Relaxed structures from a DFT study of the aqueous cleavage of the In-O bond of In(OH)2(H2O)-OIn(OH)2(H2O) (a cluster model of In2O3) by NH2OH (by its O); 3 further explicit waters

They can include metastable forms and fragments. Learned potentials proposed many of the starting structures.

An intermediate (17 H, 2 In, 1 N and 11 O atoms, singlet), relaxed in B3LYP-D4 in a continuum of water:
31
pbc="F F F"
O 1.153 0.459 2.826
In -0.368 -0.911 2.201
O -1.878 0.55 2.112
O -0.166 -2.429 3.588
O 0.614 -0.947 0.295
In 0.547 0.804 -1.012
O 1.047 2.563 -2.118
O 1.626 1.778 0.713
O -1.321 1.693 -0.111
O 3.2 1.204 -2.599
N 2.664 0.159 -1.804
O -1.918 -2.332 1.209
O -0.681 -0.183 -2.434
O -2.638 -1.346 -1.134
H 1.437 1.301 1.618
H -2.752 0.135 2.065
H 0.466 2.631 -2.89
H 0.551 -2.193 4.196
H 0.845 1.002 3.567
H 1.374 2.707 0.829
H -1.6 1.246 0.775
H -2.077 1.592 -0.711
H 2.459 1.892 -2.566
H 3.326 -0.019 -1.041
H 2.643 -0.688 -2.382
H -1.579 -3.232 1.084
H -2.178 -2.002 0.295
H -0.156 -0.807 -2.957
H 0.296 -1.705 -0.219
H -3.06 -1.983 -1.729
H -1.878 -0.937 -1.664

An intermediate (17 H, 2 In, 1 N and 11 O atoms, singlet), relaxed in B3LYP-D4 in a continuum of water:
31
pbc="F F F"
O -2.005 0.232 1.904
In -1.402 -1.414 0.744
O 0.392 -1.687 2.177
O -1.792 -3.415 1.111
O 0.236 -0.802 -0.514
In 1.251 1.141 -0.104
O 1.578 0.559 1.923
O 2.183 2.999 -0.309
O 0.54 1.492 -2.3
O 3.032 0.012 -0.779
N 2.883 -1.366 -0.629
O -2.827 -0.949 -0.777
O -0.783 2.02 0.445
O -2.101 1.303 -1.859
H -1.249 1.395 1.096
H 0.124 -1.833 3.097
H -2.597 -3.67 0.637
H -2.839 1.704 -2.339
H 1.183 1.208 2.524
H 0.89 -0.782 2.155
H -2.88 -1.674 -1.418
H 0.777 2.38 -2.611
H -1.615 0.17 2.789
H 3.311 -1.865 -1.422
H 1.86 -1.593 -0.589
H -0.074 -0.809 -1.433
H -2.426 0.408 -1.496
H 3.332 -1.702 0.237
H -1.352 1.969 -0.36
H 2.823 3.114 0.409
H -0.455 1.455 -2.307

The products' complex (17 H, 2 In, 1 N and 11 O atoms, singlet), relaxed in B3LYP-D4 in a continuum of water:
31
pbc="F F F"
O -2.74 0.345 0.639
In -1.861 -1.603 0.593
O -0.766 -1.066 2.338
O -3.051 -3.164 1.27
O -1.981 -1.565 -1.529
In 1.258 1.497 -0.029
O 1.371 0.148 1.752
O 2.092 3.113 1.006
O 0.934 2.224 -1.999
O 1.031 -0.471 -1.004
N 0.347 -0.394 -2.228
O 3.505 1.027 -0.488
O -0.84 2.006 0.61
O 0.179 -2.638 0.153
H -1.627 1.315 0.591
H -1.309 -0.476 2.883
H -3.617 -3.471 0.546
H -3.287 0.475 -0.15
H 1.645 0.645 2.538
H 0.478 -0.337 2.008
H 4.115 1.252 0.233
H 0.293 2.949 -1.981
H 0.664 -2.822 0.973
H -0.63 -0.811 -2.095
H 0.859 -0.924 -2.945
H -1.911 -2.469 -1.871
H 3.652 0.083 -0.668
H 0.323 0.621 -2.499
H -1.162 2.793 0.144
H 1.388 3.572 1.488
H 0.648 -1.853 -0.277

The products' complex (17 H, 2 In, 1 N and 11 O atoms, singlet), relaxed in B3LYP-D4 in a continuum of water:
31
pbc="F F F"
O -2.017 0.245 1.229
In -1.07 -1.553 0.724
O 0.466 -1.157 2.344
O -1.766 -3.326 1.514
O 0.468 -1.608 -0.668
In 1.262 1.708 -0.232
O 1.409 1.141 1.801
O 2.035 3.563 -0.718
O 0.306 0.887 -1.923
O 3.026 0.418 -0.544
N 2.923 -0.841 0.056
O -2.662 -1.725 -0.949
O -0.851 2.356 0.363
O -2.266 0.502 -2.318
H -1.354 1.521 0.697
H 0.078 -1.129 3.233
H -1.216 -3.582 2.269
H -2.931 0.234 0.908
H 0.911 1.771 2.343
H 0.857 -0.213 2.167
H -2.523 -2.499 -1.517
H 0.908 0.864 -2.682
H -2.434 0.461 -3.271
H 1.964 -1.281 -0.165
H 3.033 -0.774 1.078
H 0.344 -0.838 -1.268
H -2.551 -0.92 -1.542
H 3.67 -1.451 -0.3
H -1.352 2.676 -0.404
H 2.613 3.87 -0.002
H -1.28 0.679 -2.223

The reactants' complex (17 H, 2 In, 1 N and 11 O atoms, singlet), relaxed in B3LYP-D4 in a continuum of water:
31
pbc="F F F"
O -2.711 -2.162 1.675
In -1.357 -0.676 1.035
O -0.102 -0.846 2.757
O -2.252 -0.223 -0.849
O -0.116 1.109 0.643
In 1.916 0.984 -0.003
O 2.203 -0.284 1.87
O 3.592 2.003 0.658
O 1.834 -0.776 -1.17
O -0.228 1.134 -3.222
N -0.374 -0.177 -2.735
O 1.48 2.207 -1.729
O 0.045 -2.22 0.022
O -2.724 0.932 2.123
H 0.804 -1.743 -0.453
H 1.283 -0.541 2.285
H -2.961 -0.856 -1.037
H -3.402 -2.275 1.006
H 2.694 0.195 2.555
H -0.148 -1.745 3.112
H 0.468 1.608 -2.585
H 2.699 -1.144 -1.404
H -2.206 1.683 2.458
H 0.526 -0.504 -2.291
H -0.596 -0.786 -3.531
H -0.585 1.677 0.013
H 1.197 3.094 -1.46
H -1.167 -0.231 -1.999
H -0.429 -2.709 -0.668
H 3.79 2.707 0.023
H -3.174 0.565 2.903

An intermediate (17 H, 2 In, 1 N and 11 O atoms, singlet), relaxed in B3LYP-D4 in a continuum of water:
31
pbc="F F F"
O -1.171 -1.712 1.43
In 0.373 -2.247 0.112
O 1.828 -1.632 1.587
O 0.944 -4.14 -0.461
O 0.927 -0.571 -1.102
In 0.419 1.456 -0.455
O -2.435 -0.084 -2.039
O -0.135 3.172 1.005
O 2.219 2.409 -0.943
O 1.398 0.798 1.499
N 0.785 1.302 2.682
O -1.381 -2.482 -1.405
O -0.83 1.975 -2.087
O -1.505 0.675 0.496
H -0.825 -1.706 2.335
H 2.735 -1.808 1.295
H 1.744 -4.391 0.025
H 1.627 -0.256 1.586
H -1.844 0.712 -2.234
H 0.13 2.712 1.861
H -3.249 0.03 -2.55
H 2.166 2.732 -1.855
H 0.608 -0.693 -2.01
H 0.107 0.601 3.002
H 1.52 1.361 3.393
H -1.769 -1.608 -1.69
H 0.481 3.916 0.904
H -0.285 2.167 -2.865
H -1.101 -2.924 -2.222
H -2.105 0.462 -0.251
H -1.38 -0.227 0.956
